Calculated properties

crystal  symmetry  system  theory  result
perovskite KVF3  Pm-3m  start: r²SCAN  DFT (r2SCAN)  Eg (r2SCAN starting point of G0W0) 2.27 eV
RuSb6Y3  P1  -  r2SCAN+rVV10  volume 27.4 Å3/atom
GeO8V4  F-43m  element: Li  r²SCAN  mean binding energy of lithium atoms in the host's interstices 3.09 eV; mean lithium intercalation potential 3.09 V; relative volume change on filling with lithium 2.0 %; energy above competing phases after full Li insertion 55 meV/atom; max. Li insertion strain (fully filled) 1.2 %
BBi  P-1  -  r2SCAN+rVV10  E_form 0.15 eV/atom